First-principles data

r2SCAN+rVV10 gives SiSe3 (P21/c, monoclinic) a density of 4.10 g/cm³, an energy above competing phases of 51 meV/atom and a cohesive energy of 3.56 eV/atom.
r2SCAN gives Ba2SrIrO6 (C2/m) a density of 6.88 g/cm³, an energy above competing phases of -58 meV/atom and a cohesive energy of 5.30 eV/atom.
r2SCAN+U gives CoRh3O6 (R-3m, rhombohedral) a density of 7.00 g/cm³, an energy above competing phases of 28 meV/atom and a states at Fermi level of 0.30 per eV per atom.
r2SCAN+rVV10 predicts that Ag2HgSiTeS3 (Cm, monoclinic) has a density of 5.84 g/cm³, an energy above competing phases of 68 meV/atom and a cohesive energy of 3.27 eV/atom.
r2SCAN+rVV10 predicts that Cu3Ge2Sb5 (P4/mmm, tetragonal) has a density of 6.89 g/cm³, an energy above competing phases of 266 meV/atom, a cohesive energy of 3.18 eV/atom and a states at Fermi level of 0.50 per eV per atom.
r2SCAN predicts that Mo4Ir5Ge (P4/mmm, tetragonal) has a density of 15.35 g/cm³, an energy above competing phases of 355 meV/atom, a cohesive energy of 6.19 eV/atom and a states at Fermi level of 0.62 per eV per atom.
r2SCAN+U gives Al2Mo4O9 (P-3, trigonal) a density of 6.00 g/cm³ and an energy above competing phases of 28 meV/atom.
r2SCAN gives Fe2Co2B (Cmcm, orthorhombic) a density of 7.86 g/cm³, an energy above competing phases of 117 meV/atom, a cohesive energy of 5.12 eV/atom and a states at Fermi level of 0.58 per eV per atom.
r2SCAN gives GaVO2 (R-3m, rhombohedral) a density of 5.64 g/cm³, an energy above competing phases of 146 meV/atom, a cohesive energy of 5.27 eV/atom and a states at Fermi level of 0.25 per eV per atom.
r2SCAN predicts that Zr2WN4 (Cm, monoclinic) has a density of 8.00 g/cm³ and a cohesive energy of 6.80 eV/atom.
r2SCAN predicts that Au3Ga4Al2 (Immm, orthorhombic) has a density of 9.23 g/cm³, an energy above competing phases of 14 meV/atom, a cohesive energy of 3.48 eV/atom and a states at Fermi level of 0.27 per eV per atom.
r2SCAN predicts that Ga3N2 (P-3m1, trigonal) has a density of 6.04 g/cm³, an energy above competing phases of 186 meV/atom, a cohesive energy of 3.96 eV/atom and a states at Fermi level of 0.06 per eV per atom.
r2SCAN+U gives Gd4MgMnCr2O12 (P-1) a density of 7.47 g/cm³.
r2SCAN+rVV10 predicts that Al4As2Se3 (P1, triclinic) has a density of 3.81 g/cm³, an energy above competing phases of 9 meV/atom and a cohesive energy of 4.06 eV/atom.
r2SCAN predicts that In (Cmcm, orthorhombic) (without spin polarization) has a density of 7.10 g/cm³, a cohesive energy of 2.41 eV/atom and a states at Fermi level of 0.397 per eV per atom. When In (I4/mmm) is measured, the cohesive energy is 2.52 eV per atom (0 K). When In (face-centred tetragonal, I4/mmm) is measured, the density is 7.3 g/cm³ (293.2 K).
OFR2 predicts that TiNi6Si (P4/mmm, tetragonal) has a density of 8.21 g/cm³ and a states at Fermi level of 0.32 per eV per atom.
r2SCAN+rVV10 gives HgThMoSe6 (Pc, monoclinic) a density of 7.34 g/cm³, an energy above competing phases of 124 meV/atom, a cohesive energy of 4.14 eV/atom and a states at Fermi level of 0.20 per eV per atom.
r2SCAN gives MnGa2Si3 (Cmmm, orthorhombic) a density of 4.37 g/cm³, an energy above competing phases of 69 meV/atom, a cohesive energy of 3.87 eV/atom and a states at Fermi level of 0.23 per eV per atom.
r2SCAN predicts that Zr3Ti2Mn3 (P6/mmm, hexagonal) has a density of 6.23 g/cm³, an energy above competing phases of 15 meV/atom, a cohesive energy of 4.60 eV/atom and a states at Fermi level of 0.90 per eV per atom.
r2SCAN+rVV10 gives LaMgGaTe4 (Ama2) a density of 5.52 g/cm³, an energy above competing phases of 35 meV/atom and a cohesive energy of 3.81 eV/atom.
r2SCAN gives Mg2CoSe3 (Cmc21, orthorhombic) a density of 3.85 g/cm³, an energy above competing phases of 32 meV/atom and a cohesive energy of 3.67 eV/atom.
r2SCAN+rVV10 predicts that ThFe3Co2 (P6/mmm) has a density of 9.63 g/cm³, an energy above competing phases of 127 meV/atom, a cohesive energy of 5.22 eV/atom and a states at Fermi level of 0.71 per eV per atom.
r2SCAN+U+rVV10 predicts that Bi2Fe2O5 (P3, trigonal) has a density of 8.23 g/cm³ and an energy above competing phases of 123 meV/atom.
r2SCAN gives MgGeO3 (P-1) (no spin) a density of 3.83 g/cm³ and a cohesive energy of 4.97 eV/atom. Experiment gives MgGeO3 (ilmenite, R-3) a density of 4.97 g/cm³.